Ir5Mn (0 1 0) in Cmmm, 11.4 Å film | HSE06 hybrid DFT | net magnetic moment μ: 0.43 μB per atom
CoTi3 in Cmcm, neutral Ti-site vacancy (14-fold site), 24-atom cell | r2SCAN meta-GGA | maximum host-atom displacement: 0.104 Å
Ag3BaGa4PdSr in I2_12_12_1 | HSE06 hybrid DFT | calculated band gap: 0.00 eV
CrRh (1 0 0) in Cmmm, 11.4 Å film | r2SCAN+rVV10 | work function φ: 4.90 eV